[r2SCAN+rVV10] 4H-SiC(0001) with 1 ML OH (one per top Si), reaction O-H* + Si2Cl6 → O-Si(SiCl3)Cl2* + HCl (first ligand exchange; SiCl3 = trichlorosilyl), lateral cell size 0.98 nm² (remark: on the hexagonally stacked one of this polytype's two terraces): computed thin-slab band gap including surface states before the reaction = 2.78 eV, computed final-state band gap E_g of the thin slab (with surface states, without any gas-phase product) = 2.77 eV
[r2SCAN+rVV10] SiO₂(101) (α-cristobalite, 4.9 single silanols/nm²), reaction O-W(NtBu)2(NMe2)* + H2O + H2O → O-W(NtBu)2(OH)* + HNMe2 + H2O (co-reactant's ligand exchange; following O-H* + W(NtBu)2(NMe2)2 → O-W(NtBu)2(NMe2)* + HNMe2; the grafted W is bonded to one O of the surface), lateral cell size 1.63 nm²: computed thin-slab band gap including surface states before the reaction = 4.19 eV, computed thin-slab E_g at the TS including surface states = 3.51 eV, computed final-state band gap E_g of the thin slab (with surface states, without any gas-phase product) = 4.35 eV
[HSE06-D3(BJ)//r2SCAN+rVV10] β-Si₃N₄(0001) slab covered with 6.0 F/nm² and 6.0 NH/nm², etch step (*N)2SiF2 + HF(g) + HF(g) → (*N)SiF3 + *NH + HF(g) (HF breaking the Si-N back bond, with a second HF as the proton's relay; once the site has reacted with 1 HF; the site also has a dative bond to *NH2), 1.50 nm² slab model (remark: one edge is a state of the slab's back): computed band gap of the thin slab before the reaction step, including surface states = 5.00 eV, position of the slab's highest filled level prior to reaction, with the vacuum level set to zero = -7.13 eV, vacuum-referenced lowest unoccupied eigenvalue of the slab prior to the step = -2.13 eV
[HSE06-D3(BJ)//r2SCAN+rVV10] InGaZnO₄ (amorphous, OH coverage 6.9 nm⁻²), reaction O-ZnMe* + H2O → O-Zn(OH)* + CH4 (co-reactant's ligand exchange; following O-H* + ZnMe2 → O-ZnMe* + CH4; the grafted Zn is bonded to two O of the surface), lateral cell size 1.16 nm² (remark: one patch of a glass that a learned potential made): computed thin-slab band gap including surface states before the reaction = 2.97 eV, ε_HOMO of the starting slab relative to the vacuum level = -6.87 eV, lowest unoccupied eigenvalue of the slab prior to the step (E_vac = 0) = -3.91 eV, computed thin-slab E_g at the TS including surface states = 2.99 eV, computed final-state band gap E_g of the thin slab (with surface states, without any gas-phase product) = 2.96 eV, E_HOMO − E_vac of the slab after the reaction step with any gaseous product removed = -6.04 eV
[r2SCAN+rVV10] H-Ge(100) surface (2×1, 1 H on each dimer atom), etch step (*Ge)2(*GeH)GeI + HI(g) → (*Ge)2GeI2 + *GeH2 (HI breaking the Ge-Ge dimer bond), 1.28 nm² slab model (remark: its k-points omit Γ, so the gap may be too wide): computed band gap of the thin slab before the reaction step, including surface states = 1.39 eV, computed electronic gap of the thin product slab (surface states included, no gas-phase products present) = 1.49 eV
[r2SCAN+rVV10] hydroxylated monoclinic HfO2(-111), with 2.3 terminal OH and 2.3 bridging OH per nm², reaction O-H* + GeBr4 → O-GeBr3* + HBr (first ligand exchange), 1.31 nm² cell (remark: other bonds change too): computed final-state band gap E_g of the thin slab (with surface states, without any gas-phase product) = 3.60 eV
[HSE06-D3(BJ)//r2SCAN+rVV10] Si0.5Ge0.5(100)-(2×1), with one Cl on each dimer atom, etch step (*Si)SiCl3 + HCl(g) → *SiH + SiCl4(g) (HCl breaking the last Si-Si back bond; once the site has reacted with 2 HCl), at the Si that starts bonded to Cl at 2.04, Cl at 2.04, Cl at 2.04 and Si at 2.38 Å, whose 2.38 Å bond breaks, 1.22 nm² cell (remark: includes the strain of a crowded layer; its k-points omit Γ, so the gap may be too wide; one random arrangement of the alloy): computed band gap of the thin slab before the reaction step, including surface states = 2.07 eV, position of the slab's highest filled level prior to reaction, with the vacuum level set to zero = -6.56 eV, vacuum-referenced lowest unoccupied eigenvalue of the slab prior to the step = -4.49 eV, computed E_g of the thin slab at the TS, surface states included = 1.56 eV
[HSE06-D3(BJ)//r2SCAN+rVV10] clean Si(100) p(2×2) with buckled dimers, reaction AlCl3 → AlCl2* + Cl* (dissociative adsorption), lateral cell size 1.18 nm² (remark: its k-points omit Γ, so the gap may be too wide): computed thin-slab band gap including surface states before the reaction = 0.80 eV, ε_HOMO of the starting slab relative to the vacuum level = -5.50 eV, lowest unoccupied eigenvalue of the slab prior to the step (E_vac = 0) = -4.70 eV, computed thin-slab E_g including surface states in the adsorbed-product state = 0.68 eV
[HSE06-D3(BJ)//r2SCAN+rVV10] clean GaP(110), reaction Zn(C2H5)2(g) → ZnC2H5* + C2H5* (dissociative adsorption; ZnC2H5 goes to the P atom and C2H5 to the Ga atom) at two bonded surface atoms (bare Ga and bare P), 1.25 nm² cell (remark: its k-points omit Γ, so the gap may be too wide): computed thin-slab band gap including surface states before the reaction = 2.34 eV, ε_HOMO of the starting slab relative to the vacuum level = -6.03 eV, lowest unoccupied eigenvalue of the slab prior to the step (E_vac = 0) = -3.69 eV, computed thin-slab E_g including surface states in the adsorbed-product state = 2.38 eV
[HSE06-D3(BJ)//r2SCAN+rVV10] fluorinated monoclinic ZrO2(001), with 7.5 bridging F per nm², etch step *ZrF2 + HCl(g) → *ZrF2-Cl + H (on 1 O) (HCl splitting its H-Cl bond), 1.07 nm² slab model: computed band gap of the thin slab before the reaction step, including surface states = 5.55 eV, position of the slab's highest filled level prior to reaction, with the vacuum level set to zero = -8.92 eV, vacuum-referenced lowest unoccupied eigenvalue of the slab prior to the step = -3.36 eV, computed E_g of the thin slab with adsorbed products, surface states included = 4.82 eV